First-principles data

We ran RPBE on an interstitial C atom at the Σ11 (113)[1-10] symmetric tilt boundary of fluorite-structured NiSi<sub>2</sub> (one solute atom per 0.72 nm²) (remark: not checked against measurements) and found that its most negative segregation energy from an interstitial site in bulk NiSi<sub>2</sub> (negative if segregation is favoured) is -1.88 eV.